First-principles data

formula; symmetry; system; functional; remark; mean electron mass [m_e]
Cu3TeS3F; R3m; -; r²SCAN; -; 0.50
aluminium monosulfide; Pnnm, orthorhombic; -; GGA-PBEsol; -; 0.93
GaAlN2; Cm, monoclinic; +1.5% (100) biaxial strain, out-of-plane dimension fixed; GLLB-SC; -; 0.25
InSc4N5; I4/m; -1.5% biaxial strain in the (001) plane; optB88-vdW; -; 0.52
BeCdSiO4; I-4; on the lattice of BeCdGeO4; r²SCAN; -; 0.43
ScBiO4; Cmmm, orthorhombic; external pressure of 6 GPa; r²SCAN; -; 0.27
Lu2OS2; P2_1/c, monoclinic; external pressure of 2.5 GPa; r²SCAN; -; 1.70
Ga5InP4Sb2; Pmm2; -; TM; -; 0.09
C34H22S4; C2/m, monoclinic; external pressure of 1.5 GPa; SCC-DFTB+LJ (tight binding); -; 5.03
1T-hafnium(IV) sulfide; -; +2% strain along [0001], no Poisson relaxation; r²SCAN+D3(BJ); -; 0.61
Rb3RhH6; Fm-3m, cubic; external pressure of 1.5 GPa; LMBJ; -; 0.72
A-type yttrium sesquioxide; P-3m1, trigonal; under uniaxial strain of -3.6% in the [1-100] direction; r²SCAN; -; 0.81
tetragonal CsAuBr3 perovskite; I4/mmm; -1.6% biaxial strain in the (001) plane; r²SCAN; -; 0.15
ZnSiO3; R32; -0.5% biaxial strain in the (0001) plane; PBEsol+D3; -; 0.32
MgSnSi2O7; C2; -; mBJ; -; 0.56
C9H4BrN3S2; P2_1/c, monoclinic; -; rVV10; -; 4.96
GeSiCSn; I212121; -1% uniaxial strain along [010]; GGA-PBEsol; doubtful: the gap is so narrow that the bands may be inverted; 0.29
CdBiAsO5; P-1; +1.5% biaxial strain in the (001) plane; r²SCAN; -; 1.15
SrTaNO2; Pmc2_1, orthorhombic; under uniaxial strain of -2% in the [010] direction; GGA-PBEsol; -; 0.54
Al2WO6; P-31m, trigonal; -; TASK; -; 2.07
InGaSSe; Pmn2_1, orthorhombic; +1% isotropic strain within the (001) plane; GLLB-SC; doubtful; 0.45
C5N4; R3c; +4.5% shear strain between [1-100] and [11-20]; SCAN+rVV10; doubtful: the result may owe much to the strain of another method's geometry; 2.49
Mg2RuH6; Fm-3m; at 12 GPa; GGA-PBEsol; -; 0.69
β-beryllium monoxide; -; +2% isotropic strain within the (100) plane; DFT-LDA; -; 0.59